At the r2SCAN+rVV10//rev-vdW-DF2 level, the elementary step MoCl$_5$* + SiI$_3$* → MoCl$_4$* + SiClI$_3$* on Si-terminated tetragonal MoSi$_2$(112) (remark: this method puts whole depositions too far uphill; an adsorbate has partly split) shows a reaction energy with each species adsorbed separately of -0.05 eV.